Calculated properties

At the DFT-r2SCAN level, CaN2 [I4/mmm] shows a rigidity modulus of 33 GPa and an E of 89 GPa. According to DFT-r2SCAN, Heusler SnZrCo2 [Fm-3m] has a rigidity modulus of 88 GPa and an E of 222 GPa. At the DFT-r2SCAN level, nickel monosilicide [Cmcm] shows a rigidity modulus of 46 GPa and an E of 127 GPa. Experimentally, NiSi (Pnma) has a Young's modulus of 132 GPa (average in polycrystalline thin film). According to DFT-r2SCAN, Al13Ti5Hf2 [P4/mmm] has a rigidity modulus of 77 GPa and an E of 189 GPa. According to DFT-r2SCAN, K2SrTa2O7 [I4/mmm] has a rigidity modulus of 61 GPa and an E of 155 GPa. According to DFT-r2SCAN, Ti8ZrO6 [P2/m] has a rigidity modulus of 116 GPa and an E of 288 GPa. According to DFT-r2SCAN, PdScLa [Amm2] has a rigidity modulus of 9 GPa and an E of 26 GPa. At the DFT-r2SCAN level, Cu3RbSe2 [P-3m1] shows a rigidity modulus of 10 GPa and an E of 26 GPa. At the r2SCAN+U level, NiBaAs2O7 [P-1] shows a rigidity modulus of 32 GPa and an E of 79 GPa. At the r2SCAN+U level, CrInTeO6 [P-31c] shows a rigidity modulus of 88 GPa and an E of 225 GPa. According to DFT-r2SCAN, Sc4YCaO8 [Pmn21] has a rigidity modulus of 91 GPa and an E of 231 GPa. According to DFT-r2SCAN, AuHf3N2 [P63/mmc] has a rigidity modulus of 91 GPa and an E of 238 GPa. At the DFT-PBEsol level, LuBeAlO4 [Pnma] shows a rigidity modulus of 92 GPa and an E of 238 GPa. According to DFT-r2SCAN, V6Sc4C9 [P2/m] has a rigidity modulus of 155 GPa and an E of 378 GPa. At the r2SCAN+rVV10 level, zinc telluride [Pa-3] shows a rigidity modulus of 31 GPa and an E of 77 GPa. Measurements on ZnTe (F-43m) find a shear modulus of 23.5 GPa and a Young's modulus of 61.1 GPa. According to DFT-r2SCAN, zinc metavanadate [Pbcn] has a rigidity modulus of 61 GPa and an E of 163 GPa. According to DFT-r2SCAN, NiSr4O6 [R-3c] has a rigidity modulus of 59 GPa and an E of 149 GPa. According to DFT-r2SCAN, Al6CON4 [P21] has a rigidity modulus of 117 GPa and an E of 293 GPa. According to DFT-r2SCAN, K2TaNbO6 [P-1] has a rigidity modulus of 23 GPa and an E of 59 GPa. According to DFT-r2SCAN, CrScMgS4 [Imma] has a rigidity modulus of 31 GPa and an E of 82 GPa. According to DFT-r2SCAN, CoTa [Pm-3m] has a rigidity modulus of 101 GPa and an E of 263 GPa. At the DFT-r2SCAN level, Hf4ScC4N [I4/mmm] shows a rigidity modulus of 191 GPa and an E of 452 GPa. At the DFT-r2SCAN level, BeGaAlGeN4 [Pc] shows a rigidity modulus of 136 GPa and an E of 334 GPa. At the DFT-r2SCAN level, NaLi17O9 [Imm2] shows a rigidity modulus of 58 GPa and an E of 140 GPa. According to DFT-r2SCAN, Pt2NiSi6 [P-3m1] has a rigidity modulus of 29 GPa and an E of 81 GPa. According to DFT-r2SCAN, CuLaSi [P63/mmc] has a rigidity modulus of 48 GPa and an E of 121 GPa. According to r2SCAN+rVV10, Sr2Ca2Be3SO4F12 [P-4m2] has a rigidity modulus of 23 GPa and an E of 63 GPa. According to DFT-r2SCAN, Ce2Lu2O7 [Fd-3m] has a rigidity modulus of 82 GPa and an E of 212 GPa. At the r2SCAN+U level, TiWO2(PO4)2 [P21] shows a rigidity modulus of 58 GPa and an E of 132 GPa. According to DFT-r2SCAN, lithium calcium orthosilicate [I-42m] has a rigidity modulus of 60 GPa and an E of 151 GPa. According to DFT-r2SCAN, SnSc2Y2SiO [P4/nmm] has a rigidity modulus of 36 GPa and an E of 92 GPa. According to DFT-r2SCAN, CuIrNi6 [P-6m2] has a rigidity modulus of 86 GPa and an E of 229 GPa.